DFT results

bare monoclinic HfO2(-111), surface Hf atom (bonded to 6 O and H, and to C of the adsorbate; 1.5 Å below the adsorbate-free surface's top heavy atom) beside intact adsorbed HfCp(NMe2)3, coverage 0.76 per nm² by r²SCAN ΔSCF on r²SCAN+rVV10 geometries (remark: its lab check passed, but had no case like this; its calibration, in a metal, may not carry over; less sure for a transition metal in a compound) => EB(Hf 4f7/2) (adsorbate-free surface E_vac = 0, calibrated to one experimental line) 21.58 eV